Simulation summary

- WF₆(g) + 3 HCOOH(g) → W(s) + 3 CO₂(g) + 6 HF(g): optB88-vdW//rev-vdW-DF2 (remark: this method missed its lab check, putting depositions too far uphill) ΔE_rxn (electronic) 3.13 eV, Gibbs free energy of reaction at 200 °C and 1 bar partial pressure of each gas -0.21 eV, Gibbs free energy of reaction at 300 °C and 1 bar partial pressure of each gas -0.87 eV, Gibbs free energy of reaction at 400 °C and 1 bar partial pressure of each gas -1.52 eV